Calculated properties

formula, case, functional, remark, segregation energy relative to a substitutional site in bulk Mo (negative = favorable segregation) [eV]
Ti at the Σ13 (510)[001] symmetric tilt grain boundary in bcc Mo, "substituting for Mo 3.5 Å from the boundary plane, one solute atom per 0.76 nm²", r²SCAN, this method missed its lab check, 0.04